First-principles data

Q: What does PET-OMat-S (machine-learned potential) give for Al2B3As3Sb2 (Imm2) (+1% uniaxial strain along [010])?
A: The E(ε) − E(0) is 0.743 meV atom⁻¹ and the uniaxial stress (tension positive) is 1.222 GPa.

Task: estimate the hybrid DFT (HSE06) result for Ir2Ni (P-3m1) (+1.5% biaxial strain in the (11-20) plane, other dimensions held).
Answer: mean density of states in a window of roughly ±0.2 eV centred on EF 0.739 states/eV per atom, mean carrier speed at the Fermi energy 6.095 10⁵ m/s, E(ε) − E(0) 14.04 meV atom⁻¹ and average in-plane stress (tensile positive) 11.03 GPa

Q: What does HLE17 give for GeSnSeTe (P63mc)?
A: The me* is 0.29 m₀.

Task: estimate the sX-LDA result for VSn2SSe5 (P3m1).
Answer: maximum local spin moment 2.160 Bohr magnetons

Q: What does PET-OMat-S (machine-learned potential) give for NbNa2Br4I2 (I4/mmm)?
A: The atomic volume is 35.1 Å³/atom.

Q: What does DFT (PBEsol) give for Ni5RuMoTa (Pmm2)?
A: The ΔHf is -0.15 eV per atom.

Task: estimate the r²SCAN0 result for InAgS2O8 (C2/m).
Answer: lowest photon energy hν with α ≥ 10 μm⁻¹ 8.398 eV, optical reflectivity at a wavelength of 589 nm 5.171 %, refractive index at 589 nm 1.589, k (589 nm) 0.000, refractive index at 193 nm 1.788 and k (193 nm) 0.086

Q: What does HSE06+BSE give for CSe2 (P4_2/mnm)?
A: The exciton binding energy (lowest direct state) is 2.222 eV and the optical gap (lowest bright exciton) is 2.585 eV.

Q: What does DFT (PBEsol) give for Co2Ti2Y (I4/mmm)?
A: The lattice parameter a is 4.085 Å, the unit-cell edge length c is 9.751 Å, the ρ_calc is 6.175 g/cm3 and the average nearest-neighbour interatomic distance is 2.494 Å.

Task: estimate the SCAN0 result for Ga6TeSe2S3 (P3m1).
Answer: lowest photon energy hν with α ≥ 10 μm⁻¹ 4.196 eV, optical reflectivity at a wavelength of 589 nm 20.50 %, refractive index at 589 nm 2.655, k (589 nm) 0.006, refractive index at 193 nm 3.043 and k (193 nm) 2.163

Task: estimate the SevenNet-l3i5 (machine-learned potential) result for Sn2CaBaO6 (R32).
Answer: frequency of the lowest Γ-point optical mode (negative values denote imaginary frequencies) -116.9 1/cm

Q: What does WC give for BaSrFe2O6 (P4/mmm) (spins up-up-down) (remark: doubtful)?
A: The energy relative to the FM-initialized state is 37.18 meV per Fe atom.

Task: estimate the TASK result for KGeO2H (Cmcm) (remark: doubtful).
Answer: directional harmonic mean hole mass ⟨1/mh*⟩⁻¹ 2.088 m₀

Task: estimate the hybrid DFT (HSE06) result for Pb2As2S3Po2 (P-3m1).
Answer: calculated band gap Eg 0.41 eV

Task: estimate the r²SCAN+D3(BJ)-ATM+SOC result for C14H4Cl6N4 (P-1) (remark: doubtful).
Answer: directional harmonic mean hole mass ⟨1/mh*⟩⁻¹ 3.883 m₀

Q: What does HISS give for ScTaNi4Ga2 (P-6m2)?
A: The calculated band gap Eg is 0.00 eV.